Relaxed structures from a DFT study of a Si vacancy near the interface of pseudomorphic Ge on Si(001)

They can include metastable forms and reference structures, such as a clean host or a free molecule. Learned potentials proposed many of the starting structures, and made any amorphous part.

A periodic cell (Ge120Si119), relaxed in r2SCAN:
239
Lattice="12.174 0 0 0 12.174 0 0 0 33.8162" pbc="T T T"
Ge 7.909 0.615 0.718
Ge 11.56 1.826 0.719
Ge 3.049 3.046 0.719
Ge 6.699 4.257 0.718
Ge 10.343 5.477 0.714
Ge 1.826 6.695 0.715
Ge 5.478 7.914 0.716
Ge 9.13 9.132 0.716
Ge 0.608 10.351 0.715
Ge 4.264 11.569 0.714
Ge 12.171 0 2.181
Ge 3.654 1.219 2.181
Ge 7.304 2.436 2.186
Ge 10.955 3.653 2.181
Ge 2.438 4.872 2.181
Ge 6.088 6.087 2.178
Ge 9.738 7.304 2.178
Ge 1.217 8.523 2.177
Ge 4.87 9.742 2.179
Ge 8.52 10.959 2.178
Ge 1.826 0.61 3.635
Ge 5.478 1.827 3.64
Ge 9.131 3.045 3.64
Ge 0.609 4.262 3.635
Ge 4.263 5.481 3.637
Ge 7.913 6.696 3.636
Ge 11.566 7.913 3.634
Ge 3.043 9.133 3.634
Ge 6.696 10.35 3.636
Ge 10.346 11.565 3.637
Ge 6.087 0.001 5.098
Ge 9.74 1.217 5.098
Ge 1.217 2.436 5.095
Ge 4.869 3.655 5.098
Ge 8.522 4.872 5.098
Ge 0 6.088 5.095
Ge 3.653 7.308 5.095
Ge 7.304 8.523 5.096
Ge 10.956 9.739 5.095
Ge 2.434 10.958 5.095
Ge 7.913 0.609 6.556
Ge 11.566 1.827 6.555
Ge 3.043 3.045 6.555
Ge 6.695 4.263 6.556
Ge 10.349 5.48 6.555
Ge 1.826 6.697 6.553
Ge 5.478 7.915 6.555
Ge 9.131 9.131 6.554
Ge 0.608 10.348 6.553
Ge 4.26 11.566 6.555
Ge 0 0 8.014
Ge 3.651 1.218 8.014
Ge 7.304 2.436 8.015
Ge 10.958 3.654 8.014
Ge 2.435 4.872 8.014
Ge 6.087 6.089 8.015
Ge 9.74 7.306 8.015
Ge 1.217 8.523 8.015
Ge 4.869 9.74 8.016
Ge 8.522 10.957 8.015
Ge 1.825 0.61 9.473
Ge 5.478 1.827 9.472
Ge 9.131 3.045 9.472
Ge 0.61 4.262 9.473
Ge 4.26 5.481 9.473
Ge 7.914 6.698 9.473
Ge 11.566 7.914 9.474
Ge 3.043 9.132 9.475
Ge 6.695 10.348 9.473
Ge 10.349 11.565 9.473
Ge 6.086 0.001 10.932
Ge 9.74 1.218 10.932
Ge 1.218 2.436 10.934
Ge 4.869 3.654 10.932
Ge 8.523 4.871 10.932
Ge 0.002 6.087 10.934
Ge 3.652 7.306 10.935
Ge 7.304 8.523 10.934
Ge 10.957 9.74 10.935
Ge 2.432 10.959 10.934
Ge 7.913 0.608 12.388
Ge 11.565 1.826 12.392
Ge 3.044 3.045 12.393
Ge 6.696 4.263 12.387
Ge 10.35 5.477 12.39
Ge 1.827 6.697 12.395
Ge 5.479 7.915 12.393
Ge 9.13 9.131 12.393
Ge 0.607 10.349 12.395
Ge 4.258 11.569 12.39
Ge 7.304 2.436 13.844
Ge 9.742 7.302 13.849
Ge 4.868 9.744 13.849
Ge -0.001 0.002 13.855
Ge 3.654 1.22 13.854
Ge 10.955 3.651 13.853
Ge 2.436 4.87 13.855
Ge 6.087 6.086 13.85
Ge 1.218 8.523 13.855
Ge 8.522 10.96 13.85
Ge 1.827 0.611 15.309
Ge 5.483 1.833 15.306
Ge 9.126 3.04 15.306
Ge 0.608 4.261 15.309
Ge 4.264 5.476 15.311
Ge 7.916 6.69 15.303
Ge 11.563 7.914 15.31
Ge 3.046 9.132 15.309
Ge 6.693 10.355 15.304
Ge 10.345 11.57 15.311
Ge 6.099 0.012 16.771
Ge 9.736 1.222 16.779
Ge 1.218 2.436 16.774
Ge 4.873 3.65 16.779
Ge 8.511 4.861 16.771
Ge 12.167 6.086 16.773
Ge 3.654 7.303 16.771
Ge 7.305 8.523 16.753
Ge 10.955 9.743 16.772
Ge 2.442 10.961 16.773
Si 7.916 0.616 18.194
Si 11.564 1.835 18.178
Si 3.045 3.038 18.178
Si 6.694 4.256 18.194
Si 10.335 5.471 18.17
Si 1.824 6.694 18.169
Si 5.491 7.909 18.164
Si 9.118 9.137 18.164
Si 0.612 10.353 18.17
Si 4.275 11.576 18.17
Si 0.004 0.008 19.527
Si 3.657 1.215 19.542
Si 10.953 3.658 19.542
Si 2.432 4.866 19.528
Si 6.08 6.091 19.542
Si 9.705 7.3 19.505
Si 1.218 8.523 19.519
Si 4.905 9.747 19.504
Si 8.53 10.955 19.542
Si 7.305 2.437 19.565
Si 11.533 7.901 20.839
Si 3.077 9.146 20.838
Si 1.823 0.611 20.895
Si 5.469 1.828 20.923
Si 9.141 3.045 20.924
Si 0.614 4.263 20.896
Si 4.245 5.485 20.894
Si 7.904 6.699 20.909
Si 6.707 10.347 20.909
Si 10.366 11.561 20.894
Si 0.009 6.121 22.229
Si 3.633 7.338 22.23
Si 10.979 9.709 22.232
Si 2.428 10.927 22.227
Si 9.749 1.197 22.27
Si 1.218 2.437 22.265
Si 4.86 3.676 22.27
Si 8.54 4.886 22.279
Si 7.305 8.523 22.286
Si 6.07 12.161 22.279
Si 7.909 0.591 23.625
Si 11.607 1.71 23.628
Si 3.003 3.161 23.628
Si 6.7 4.281 23.625
Si 10.4 5.473 23.625
Si 1.714 7.05 23.567
Si 5.44 7.941 23.624
Si 9.171 9.106 23.624
Si 0.726 9.995 23.566
Si 4.21 11.573 23.624
Si 2.383 5.102 24.937
Si 0.053 11.943 24.936
Si 3.608 1.27 24.966
Si 7.305 2.436 24.972
Si 11.001 3.602 24.966
Si 6.136 6.133 24.979
Si 9.97 7.355 25.01
Si 4.639 9.691 25.009
Si 8.473 10.913 24.978
Si 1.802 0.572 26.321
Si 5.46 1.832 26.32
Si 9.149 3.04 26.32
Si 0.633 4.301 26.321
Si 4.265 5.532 26.32
Si 8.027 6.737 26.317
Si 6.582 10.309 26.316
Si 10.344 11.513 26.32
Si 11.918 8.023 26.376
Si 2.689 9.022 26.373
Si 9.754 1.199 27.665
Si 1.217 2.436 27.659
Si 4.855 3.672 27.665
Si 8.544 4.88 27.675
Si 0.03 6.107 27.714
Si 3.617 7.318 27.714
Si 7.304 8.523 27.68
Si 10.989 9.728 27.715
Si 2.402 10.938 27.713
Si 6.065 12.166 27.674
Si 7.914 0.6 29.021
Si 11.567 1.837 29.035
Si 3.042 3.035 29.035
Si 6.695 4.272 29.022
Si 5.475 7.919 29.046
Si 9.131 9.127 29.047
Si 4.256 11.549 29.049
Si 10.352 5.496 29.051
Si 1.839 6.665 29.104
Si 0.594 10.381 29.104
Si 12.167 0.034 30.437
Si 3.649 1.212 30.402
Si 7.304 2.436 30.381
Si 10.959 3.659 30.403
Si 2.441 4.838 30.438
Si 6.082 6.084 30.401
Si 9.732 7.308 30.416
Si 1.217 8.523 30.424
Si 4.875 9.738 30.416
Si 8.526 10.963 30.401
Si 1.831 0.62 31.783
Si 5.482 1.824 31.755
Si 9.126 3.047 31.756
Si 0.603 4.252 31.783
Si 4.269 5.467 31.779
Si 7.904 6.695 31.771
Si 11.561 7.916 31.779
Si 3.047 9.129 31.778
Si 6.704 10.351 31.771
Si 10.339 11.579 31.779
Si 6.089 0.005 33.123
Si 9.729 1.228 33.13
Si 1.217 2.436 33.143
Si 4.879 3.644 33.129
Si 8.519 4.867 33.123
Si 12.171 6.087 33.13
Si 3.655 7.3 33.129
Si 7.304 8.523 33.128
Si 10.953 9.746 33.129
Si 2.437 10.959 33.13

A periodic cell (Ge120Si119, charge +1, net moment 1 μB), relaxed in r2SCAN:
239
Lattice="12.174 0 0 0 12.174 0 0 0 33.8162" pbc="T T T"
Ge 7.927 0.649 0.684
Ge 11.568 1.853 0.698
Ge 3.04 3.07 0.7
Ge 6.695 4.284 0.691
Ge 10.352 5.5 0.705
Ge 1.828 6.715 0.705
Ge 5.487 7.93 0.698
Ge 9.138 9.153 0.703
Ge 0.614 10.369 0.705
Ge 4.267 11.587 0.704
Ge 0 0.023 2.166
Ge 3.648 1.24 2.166
Ge 7.301 2.458 2.163
Ge 10.955 3.672 2.171
Ge 2.432 4.889 2.174
Ge 6.089 6.105 2.167
Ge 9.74 7.325 2.172
Ge 1.219 8.541 2.172
Ge 4.875 9.757 2.166
Ge 8.528 10.989 2.156
Ge 1.826 0.625 3.624
Ge 5.477 1.842 3.621
Ge 9.127 3.059 3.624
Ge 0.606 4.274 3.629
Ge 4.262 5.492 3.625
Ge 7.913 6.71 3.625
Ge 11.567 7.928 3.628
Ge 3.05 9.144 3.624
Ge 6.704 10.37 3.616
Ge 10.351 11.583 3.623
Ge 6.085 0.014 5.088
Ge 9.734 1.231 5.09
Ge 1.213 2.446 5.094
Ge 4.866 3.664 5.091
Ge 8.517 4.882 5.093
Ge 12.17 6.1 5.095
Ge 3.651 7.317 5.093
Ge 7.305 8.54 5.087
Ge 10.955 9.754 5.091
Ge 2.435 10.97 5.089
Ge 7.911 0.615 6.549
Ge 11.561 1.832 6.55
Ge 3.041 3.049 6.549
Ge 6.691 4.266 6.55
Ge 1.825 6.701 6.55
Ge 5.48 7.922 6.546
Ge 9.131 9.138 6.549
Ge 0.61 10.355 6.548
Ge 4.261 11.572 6.548
Ge 10.344 5.483 6.551
Ge 12.169 0.004 8.017
Ge 3.647 1.222 8.017
Ge 7.298 2.438 8.018
Ge 10.949 3.655 8.019
Ge 2.428 4.873 8.019
Ge 6.081 6.093 8.016
Ge 9.733 7.309 8.019
Ge 1.213 8.527 8.018
Ge 4.867 9.745 8.017
Ge 8.517 10.961 8.018
Ge 1.823 0.607 9.475
Ge 5.474 1.823 9.476
Ge 9.124 3.04 9.477
Ge 0.602 4.257 9.476
Ge 4.256 5.476 9.475
Ge 7.908 6.692 9.476
Ge 11.562 7.911 9.475
Ge 3.041 9.128 9.474
Ge 6.693 10.345 9.477
Ge 10.345 11.563 9.475
Ge 9.731 1.212 10.945
Ge 1.208 2.43 10.945
Ge 4.86 3.647 10.944
Ge 8.51 4.864 10.945
Ge 12.164 6.082 10.945
Ge 3.644 7.3 10.944
Ge 7.296 8.516 10.945
Ge 10.95 9.735 10.944
Ge 2.43 10.953 10.943
Ge 6.081 12.17 10.944
Ge 7.907 0.598 12.403
Ge 11.558 1.816 12.403
Ge 3.036 3.032 12.403
Ge 6.686 4.248 12.404
Ge 10.338 5.467 12.403
Ge 1.818 6.684 12.401
Ge 5.47 7.899 12.404
Ge 9.123 9.12 12.401
Ge 0.604 10.338 12.399
Ge 4.256 11.555 12.402
Ge 3.643 1.204 13.869
Ge 7.292 2.421 13.871
Ge 10.942 3.639 13.87
Ge 2.421 4.855 13.869
Ge 6.07 6.069 13.873
Ge 9.725 7.292 13.868
Ge 1.206 8.509 13.866
Ge 4.861 9.726 13.867
Ge 8.512 10.944 13.869
Ge 12.167 12.162 13.866
Ge 1.817 0.591 15.325
Ge 5.469 1.805 15.33
Ge 9.118 3.026 15.329
Ge 0.597 4.241 15.326
Ge 4.245 5.452 15.333
Ge 7.898 6.678 15.326
Ge 11.554 7.895 15.321
Ge 3.033 9.112 15.322
Ge 6.685 10.329 15.325
Ge 10.34 11.548 15.321
Ge 9.729 1.195 16.791
Ge 1.202 2.412 16.793
Ge 4.847 3.621 16.803
Ge 8.5 4.851 16.794
Ge 12.157 6.067 16.788
Ge 3.635 7.284 16.79
Ge 7.287 8.503 16.794
Ge 10.944 9.72 16.788
Ge 2.422 10.935 16.79
Ge 6.074 12.151 16.797
Si 7.905 0.581 18.195
Si 11.554 1.799 18.198
Si 3.022 3.002 18.213
Si 6.674 4.24 18.201
Si 10.332 5.456 18.193
Si 1.81 6.671 18.194
Si 5.457 7.893 18.199
Si 9.118 9.109 18.192
Si 0.595 10.322 18.193
Si 4.244 11.539 18.199
Si 7.288 2.406 19.545
Si 10.941 3.627 19.547
Si 2.417 4.842 19.549
Si 9.725 7.283 19.549
Si 3.62 1.165 19.58
Si 6.059 6.069 19.559
Si 1.197 8.495 19.552
Si 4.845 9.714 19.561
Si 8.512 10.929 19.556
Si 12.158 12.142 19.556
Si 5.463 1.795 20.906
Si 9.115 3.016 20.904
Si 0.595 4.229 20.908
Si 4.229 5.46 20.925
Si 7.896 6.677 20.909
Si 11.549 7.885 20.917
Si 3.013 9.102 20.928
Si 6.678 10.326 20.911
Si 10.34 11.533 20.923
Si 1.79 0.534 20.958
Si 9.723 1.191 22.267
Si 1.203 2.4 22.267
Si 4.864 3.627 22.258
Si 8.507 4.847 22.258
Si 12.166 6.055 22.268
Si 3.611 7.287 22.297
Si 7.282 8.499 22.272
Si 10.942 9.702 22.292
Si 6.061 12.145 22.272
Si 2.368 10.862 22.356
Si 7.893 0.588 23.625
Si 11.555 1.791 23.625
Si 3.046 3.003 23.609
Si 6.688 4.247 23.619
Si 10.339 5.457 23.618
Si 5.454 7.897 23.629
Si 9.114 9.106 23.638
Si 4.23 11.53 23.636
Si 1.78 6.669 23.679
Si 0.535 10.191 23.779
Si 3.643 1.195 24.984
Si 7.3 2.425 24.978
Si 10.961 3.635 24.972
Si 2.457 4.827 24.958
Si 6.09 6.079 24.974
Si 9.746 7.279 24.963
Si 4.82 9.708 24.991
Si 8.496 10.938 24.986
Si 12.154 12.137 24.994
Si 1.042 8.294 25.245
Si 1.807 0.619 26.338
Si 5.472 1.825 26.335
Si 9.129 3.052 26.329
Si 0.611 4.311 26.308
Si 4.263 5.481 26.334
Si 7.927 6.71 26.325
Si 6.66 10.34 26.342
Si 10.324 11.559 26.347
Si 2.98 9.098 26.364
Si 0.082 6.335 27.426
Si 6.083 0.006 27.696
Si 9.734 1.232 27.694
Si 1.216 2.473 27.684
Si 4.884 3.663 27.689
Si 8.543 4.896 27.676
Si 3.692 7.314 27.711
Si 7.319 8.532 27.691
Si 10.971 9.761 27.697
Si 2.429 10.968 27.699
Si 10.428 5.622 28.893
Si 7.911 0.627 29.049
Si 11.567 1.863 29.036
Si 3.048 3.068 29.04
Si 6.716 4.284 29.043
Si 1.817 6.744 28.995
Si 9.148 9.155 29.035
Si 5.507 7.93 29.062
Si 0.603 10.376 29.051
Si 4.258 11.58 29.051
Si 10.988 3.754 30.317
Si 0.001 0.039 30.407
Si 3.654 1.241 30.404
Si 7.312 2.461 30.402
Si 2.421 4.906 30.373
Si 6.102 6.102 30.41
Si 9.759 7.331 30.378
Si 1.223 8.548 30.398
Si 4.877 9.758 30.41
Si 8.528 10.98 30.403
Si 9.16 3.109 31.711
Si 0.608 4.299 31.743
Si 4.253 5.509 31.746
Si 1.83 0.638 31.766
Si 5.482 1.853 31.761
Si 7.935 6.715 31.753
Si 11.572 7.941 31.757
Si 3.047 9.152 31.764
Si 6.703 10.371 31.765
Si 10.353 11.594 31.761
Si 6.092 0.027 33.117
Si 9.754 1.271 33.087
Si 1.214 2.47 33.109
Si 4.861 3.681 33.108
Si 8.532 4.894 33.112
Si 0.002 6.115 33.115
Si 3.654 7.326 33.118
Si 7.317 8.541 33.111
Si 10.962 9.766 33.116
Si 2.439 10.981 33.118

A periodic cell (Ge120Si119, charge +1, net moment 1 μB), relaxed in r2SCAN:
239
Lattice="12.174 0 0 0 12.174 0 0 0 33.8162" pbc="T T T"
Ge 7.926 0.639 0.688
Ge 11.574 1.853 0.694
Ge 3.049 3.069 0.695
Ge 6.7 4.286 0.691
Ge 10.348 5.504 0.693
Ge 1.827 6.718 0.699
Ge 5.481 7.936 0.695
Ge 9.133 9.154 0.696
Ge 0.613 10.371 0.699
Ge 4.27 11.588 0.696
Ge 0.003 0.024 2.161
Ge 3.656 1.24 2.159
Ge 7.307 2.458 2.156
Ge 10.956 3.675 2.157
Ge 2.434 4.89 2.161
Ge 6.086 6.108 2.158
Ge 9.737 7.326 2.161
Ge 1.216 8.542 2.164
Ge 4.871 9.76 2.162
Ge 8.526 10.983 2.157
Ge 1.832 0.626 3.622
Ge 5.484 1.843 3.62
Ge 9.134 3.06 3.621
Ge 0.609 4.277 3.622
Ge 4.261 5.494 3.621
Ge 7.91 6.711 3.621
Ge 11.561 7.928 3.623
Ge 3.042 9.146 3.622
Ge 6.698 10.367 3.619
Ge 10.351 11.582 3.622
Ge 6.088 0.015 5.083
Ge 9.74 1.232 5.083
Ge 1.218 2.45 5.082
Ge 4.869 3.666 5.081
Ge 8.518 4.883 5.081
Ge 12.168 6.099 5.083
Ge 3.646 7.316 5.082
Ge 7.299 8.536 5.081
Ge 10.951 9.752 5.084
Ge 2.433 10.97 5.085
Ge 7.914 0.617 6.55
Ge 11.568 1.835 6.548
Ge 3.046 3.053 6.548
Ge 6.696 4.269 6.548
Ge 10.343 5.485 6.549
Ge 1.82 6.702 6.548
Ge 5.472 7.92 6.546
Ge 9.124 9.136 6.548
Ge 0.604 10.355 6.548
Ge 4.261 11.573 6.547
Ge 12.171 0.006 8.01
Ge 3.652 1.225 8.009
Ge 7.304 2.442 8.01
Ge 10.953 3.658 8.009
Ge 2.429 4.875 8.009
Ge 6.078 6.091 8.008
Ge 9.727 7.307 8.01
Ge 1.205 8.525 8.01
Ge 4.86 9.743 8.009
Ge 8.515 10.96 8.012
Ge 1.825 0.61 9.473
Ge 5.479 1.827 9.476
Ge 9.13 3.044 9.478
Ge 0.605 4.262 9.477
Ge 4.256 5.476 9.478
Ge 7.903 6.692 9.479
Ge 11.554 7.91 9.477
Ge 3.033 9.127 9.475
Ge 6.686 10.342 9.477
Ge 10.342 11.565 9.475
Ge 9.735 1.216 10.938
Ge 1.217 2.434 10.935
Ge 4.867 3.649 10.939
Ge 8.513 4.866 10.94
Ge 12.16 6.082 10.939
Ge 3.637 7.298 10.937
Ge 7.285 8.512 10.942
Ge 10.941 9.735 10.937
Ge 2.425 10.954 10.934
Ge 6.082 12.171 10.936
Ge 7.906 0.6 12.401
Ge 11.563 1.82 12.399
Ge 3.04 3.036 12.402
Ge 6.691 4.25 12.41
Ge 10.338 5.47 12.409
Ge 1.815 6.684 12.406
Ge 5.462 7.895 12.412
Ge 9.114 9.121 12.403
Ge 0.597 10.339 12.398
Ge 4.252 11.557 12.398
Ge 3.646 1.206 13.862
Ge 7.3 2.421 13.869
Ge 10.953 3.64 13.864
Ge 2.424 4.856 13.866
Ge 6.065 6.064 13.877
Ge 9.717 7.295 13.866
Ge 1.199 8.511 13.86
Ge 4.852 9.728 13.861
Ge 8.506 10.947 13.865
Ge 12.166 12.165 13.859
Ge 1.817 0.591 15.32
Ge 5.467 1.81 15.327
Ge 9.13 3.023 15.325
Ge 0.603 4.242 15.33
Ge 4.243 5.442 15.347
Ge 7.894 6.683 15.332
Ge 11.55 7.898 15.323
Ge 3.028 9.114 15.323
Ge 6.676 10.336 15.328
Ge 10.338 11.552 15.32
Ge 9.735 1.197 16.794
Ge 1.208 2.41 16.792
Ge 4.841 3.605 16.82
Ge 8.509 4.848 16.78
Ge 12.161 6.07 16.784
Ge 3.635 7.285 16.786
Ge 7.276 8.512 16.795
Ge 10.943 9.726 16.784
Ge 2.417 10.938 16.787
Ge 6.066 12.158 16.798
Si 7.9 0.593 18.191
Si 11.563 1.799 18.204
Si 3.01 2.973 18.24
Si 6.686 4.237 18.186
Si 10.335 5.458 18.184
Si 1.816 6.671 18.189
Si 5.448 7.903 18.206
Si 9.115 9.119 18.188
Si 0.594 10.326 18.196
Si 4.233 11.544 18.207
Si 7.284 2.413 19.546
Si 10.945 3.633 19.541
Si 2.425 4.84 19.542
Si 6.084 6.068 19.532
Si 9.726 7.29 19.531
Si 1.211 8.497 19.544
Si 8.504 10.939 19.547
Si 3.588 1.126 19.634
Si 4.829 9.729 19.571
Si 12.164 12.142 19.569
Si 5.452 1.797 20.91
Si 9.115 3.029 20.901
Si 0.602 4.231 20.9
Si 4.268 5.443 20.884
Si 7.908 6.688 20.894
Si 11.558 7.899 20.895
Si 6.673 10.338 20.903
Si 10.338 11.544 20.918
Si 3 9.111 20.956
Si 1.755 0.452 21.061
Si 0.008 6.075 22.247
Si 3.678 7.267 22.231
Si 7.308 8.52 22.247
Si 10.966 9.717 22.245
Si 9.718 1.205 22.261
Si 1.202 2.403 22.269
Si 4.866 3.636 22.257
Si 8.522 4.867 22.252
Si 6.042 12.15 22.265
Si 2.262 10.729 22.531
Si 7.881 0.608 23.616
Si 11.546 1.827 23.622
Si 3.029 3.062 23.611
Si 6.693 4.267 23.608
Si 10.35 5.494 23.602
Si 1.832 6.755 23.581
Si 5.482 7.923 23.608
Si 9.143 9.15 23.599
Si 4.203 11.54 23.638
Si 1.303 8.783 24.69
Si 9.764 7.338 24.949
Si 0.018 0.028 24.971
Si 3.65 1.236 24.972
Si 7.305 2.448 24.968
Si 10.955 3.674 24.967
Si 2.437 4.916 24.956
Si 6.106 6.106 24.961
Si 4.914 9.757 24.984
Si 8.539 10.974 24.964
Si 11.65 8.068 26.162
Si 1.825 0.645 26.323
Si 5.479 1.849 26.324
Si 9.132 3.069 26.322
Si 0.614 4.306 26.308
Si 4.269 5.511 26.313
Si 7.936 6.726 26.316
Si 3.036 9.188 26.264
Si 6.729 10.372 26.334
Si 10.367 11.598 26.308
Si 0.035 6.199 27.586
Si 3.641 7.35 27.643
Si 10.98 9.774 27.649
Si 6.098 0.026 27.682
Si 9.749 1.249 27.675
Si 1.223 2.481 27.678
Si 4.876 3.683 27.676
Si 8.534 4.903 27.674
Si 7.323 8.544 27.682
Si 2.445 10.989 27.668
Si 7.923 0.64 29.037
Si 11.575 1.863 29.03
Si 3.052 3.08 29.037
Si 6.704 4.296 29.032
Si 10.382 5.553 28.981
Si 1.83 6.741 29.012
Si 5.473 7.952 29.015
Si 9.156 9.157 29.023
Si 0.619 10.383 29.026
Si 4.268 11.594 29.034
Si 0.01 0.033 30.39
Si 3.66 1.248 30.392
Si 7.313 2.469 30.392
Si 10.975 3.713 30.36
Si 2.436 4.912 30.382
Si 6.082 6.124 30.382
Si 9.753 7.336 30.386
Si 1.223 8.557 30.388
Si 4.876 9.768 30.393
Si 8.538 10.983 30.386
Si 9.148 3.091 31.733
Si 0.616 4.296 31.746
Si 4.262 5.513 31.749
Si 7.916 6.728 31.74
Si 6.708 10.374 31.747
Si 1.835 0.638 31.754
Si 5.487 1.856 31.753
Si 11.573 7.943 31.753
Si 3.048 9.159 31.753
Si 10.359 11.596 31.751
Si 6.096 0.026 33.105
Si 9.751 1.257 33.095
Si 1.223 2.466 33.103
Si 4.871 3.682 33.104
Si 8.523 4.902 33.1
Si 0.003 6.116 33.108
Si 3.653 7.332 33.111
Si 7.309 8.548 33.106
Si 10.962 9.768 33.11
Si 2.441 10.984 33.111
